{"compound": "MgTa₂Mn", "space_group": "P4/mmm", "method": "r2SCAN", "magnetic moment [μB per atom]": 0.93}
{"compound": "BaSrHf₂N₄", "space_group": "Pbca", "method": "r2SCAN", "magnetic moment [μB per atom]": 0.00}